Simulation summary

HfMoCo4 [F-43m] by r2SCAN → plasma frequency 2.64 eV, rms Fermi velocity 1.94 ×10⁵ m/s, resistivity times mean free path 14.7 ×10⁻¹⁶ Ω m², spin polarisation of current -47 %
WSi2O6 [C2/c] by r2SCAN+U → formation energy -2.66 eV per atom